Calculated properties

## amorphous InGaZnO4 surface carrying 6.9 × 10¹⁴ OH/cm², band of the skeletal bend at OH bonded to Ga and In (mixed with the skeletal bend at C bonded to three C and N; In-O stretch of OH bonded to Ga and In; one mode per cell) at the reacting site before the step O-H* + O-SiH2(NHtBu)* → (O)2SiH2* + tBuNH2 (earlier: SiH2(NHtBu)2 binds at O-H and loses NHtBu as tBuNH2), simulation cell of 1.2 nm²
rev-vdW-DF2 results
remark: such values missed their lab check in r2SCAN+rVV10; one small patch, and a learned potential made the glass; less sure, as it couples to atoms that were held
harmonic normal-mode frequency: 354 1/cm

## GaN(10-10) with all Ga on-top sites singly occupied by OH and all N on-top sites by H, band of the torsion of OH bonded to Ga (5 modes per cell), simulation cell of 1.0 nm²
DFT-PBEsol results
intensity-weighted centroid of the harmonic frequencies: 507 1/cm

## amorphous SiO2 surface carrying 4.1 × 10¹⁴ OH/cm², band of the torsion of OH bonded to Si (one mode per cell) at the reacting site after the step O-H* + O-Hf(OH)3* → (O)2Hf(OH)2* + H2O (earlier: HfCl4 binds at O-H and loses Cl as HCl, then H2O replaces the grafted group's Cl with OH, releasing HCl (three times)), simulation cell of 1.5 nm²
DFT-PBEsol results
remark: such values missed their lab check in r2SCAN+rVV10; one small patch, and a learned potential made the glass; the product may have lower forms
harmonic normal-mode frequency: 867 1/cm

## dimerized Si(100) slab (2×1 reconstruction, one terminal H per dimer atom), band of the rock of CH3 bonded to C (mixed with the C-C stretch of CH3 bonded to C; rock of CH3 bonded to N; the lower in wavenumber of 2 such; 3 modes per cell) at the reacting site after the step Si-H* + Hf(NEtMe)4 → Si-Hf(NEtMe)3* + HNEtMe, simulation cell of 1.2 nm²
rev-vdW-DF2 results
remark: the product may have lower forms
intensity-weighted centroid of the harmonic frequencies: 1048 1/cm

## aminated monoclinic HfO2(001) with 3.8 bridging NH2 and 3.8 bridging OH per nm², band of the Hf-N stretch of NH bonded to three Hf (mixed with the bend of NH bonded to three Hf; the higher in wavenumber of 2 such; one mode per cell) at the reacting site after the step N-H* + HfCl4 → N-HfCl3* + HCl, simulation cell of 1.1 nm²
r2SCAN+rVV10 results
remark: such values missed their lab check in r2SCAN+rVV10; the product may have lower forms
harmonic normal-mode frequency: 661 1/cm

## uncovered (0001) face of cobalt, band of the C-C stretch of CH bonded to two C (mixed with the bend of CH bonded to two C and Co; the 4th highest in wavenumber of 4 such; one mode per cell) at the reacting site after the step aniline → NHPh* + H* (aniline dissociates at a bond to H), simulation cell of 0.8 nm²
DFT-PBEsol results
remark: such values missed their lab check in r2SCAN+rVV10; the product may have lower forms
harmonic normal-mode frequency: 904 1/cm

## clean (001) surface of Si0.5Ge0.5, 2×1-reconstructed, band of the antisymmetric deformation of CH3 bonded to Si (2 modes per cell) at the reacting site after the step SiH3CH3(g) → SiH2CH3* + H* (at the two atoms of one dimer (bare Si and bare Si)), simulation cell of 2.5 nm²
DFT-PBEsol results
remark: the product may have lower forms
intensity-weighted centroid of the harmonic frequencies: 1375 1/cm

## uncovered (111) face of copper, band of the antisymmetric Ru-O stretch of O bonded to three Cu and Ru (mixed with the symmetric Cu-O stretch of O bonded to three Cu; antisymmetric Cu-O stretch of O bonded to three Cu and Ru; one mode per cell) at the reacting site after the step RuO4 → RuO3* + O*, simulation cell of 0.9 nm²
r2SCAN+rVV10 results
remark: such values missed their lab check in r2SCAN+rVV10; the product may have lower forms
harmonic normal-mode frequency: 536 1/cm

## ZnO(0001) (wurtzite, hydroxylated, bridging OH 5.6/nm²), band of the bend of OH bonded to Hf and Zn (the lower in wavenumber of 2 such; one mode per cell) at the reacting site after the step O-H* + HfCl4 → O-HfCl3* + HCl, simulation cell of 1.1 nm²
r2SCAN+rVV10 results
remark: such values missed their lab check in r2SCAN+rVV10; the slab has an unscreened polarization field; the product may have lower forms
harmonic normal-mode frequency: 1180 1/cm
harmonic wavenumber after deuteration (H → D): 855 1/cm

## C-type yttrium oxide, H interstitial defect next to interstitial O, charge -1, C1 symmetry, local vibrational mode: the 3rd highest of 5, a bend or wag of H across its bond to O
DFT (r2SCAN) results
mode frequency (harmonic): 772 1/cm
harmonic LVM frequency with the defect's ¹⁶O replaced by ¹⁸O: 769 1/cm
ω_harm (¹⁶O → ¹⁸O at an O 2.44 Å from the defect O): 770 1/cm

## 2H-molybdenum disulfide (space group P6_3/mmc), Cl at the S position next to O at the S position, 2H polytype, at the measured lattice, charge +1, C3v symmetry, local vibrational mode: the 3rd highest of 3, mostly of atoms other than the defect's O, in a phonon gap
RPBE results
remark: its lab check passed, but had no case like this
mode frequency (harmonic): 240 1/cm

## bixbyite indium oxide, S at the O position, charge 0, C1 symmetry, local vibrational mode: the only one, mainly a stretch of In-S, in a phonon gap
DFT (r2SCAN) results
remark: its lab check passed, but had no case like this; may lie within the host's longitudinal optical band
mode frequency (harmonic): 274 1/cm
harmonic LVM frequency with the defect's S as S-34 instead of S-32: 273 1/cm

## alpha-quartz germanium dioxide, Y at the Ge position next to a H interstitial defect, charge 0, C1 symmetry, local vibrational mode: the 3rd highest of 4, mostly of atoms other than the defect's H, in a phonon gap
DFT (r2SCAN) results
remark: its lab check passed, but had no case like this
mode frequency (harmonic): 672 1/cm
harmonic frequency calculated in the 72-atom host supercell with one k-point: 681 1/cm
ω_harm (defect H → D): 650 1/cm
¹⁸O-labelled mode wavenumber in the harmonic approximation (label replacing one ¹⁶O at 0.98 Å from the H of the defect): 645 1/cm

## 4H-SiC (space group P63mc), Ti on Si's site next to interstitial C, 4H polytype, charge -1, Cs symmetry, local vibrational mode: the highest of 3, an asymmetric C-C-Si stretch
DFT (r2SCAN) results
mode frequency (harmonic): 1477 1/cm
harmonic LVM frequency (defect carbon as ¹³C instead of ¹²C): 1441 1/cm
harmonic LVM frequency ω with ¹³C instead of ¹²C at one neighbour 1.38 Å from the defect C atom: 1458 1/cm

## β-Si3N4(0001) covered with NH2 (6.0 nm⁻²) and NH (6.0 nm⁻²), band of the N-H stretch of hydrogen-bonded NH2 bonded to Si (the lower in wavenumber of 2 such; one mode per cell) at the reacting site before the step N-Hf(NH2)(NMe2)2* + NH3 → N-Hf(NH2)2(NMe2)* + HNMe2 (earlier: Hf(NMe2)4 binds at N-H and loses NMe2 as HNMe2, then NH3 replaces the grafted group's NMe2 with NH2, releasing HNMe2), simulation cell of 1.5 nm²
r2SCAN+rVV10 results
remark: such values missed their lab check in r2SCAN+rVV10
harmonic normal-mode frequency: 3293 1/cm
harmonic wavenumber after deuteration (H → D): 2395 1/cm

## α-alumina (space group R-3c), C at the Al position next to Ga at the Al position, charge +3, C1 symmetry, local vibrational mode: the 2nd highest of 3
HSE06 at r2SCAN's lattice results
remark: its lab check passed, but had no case like this
mode frequency (harmonic): 1425 1/cm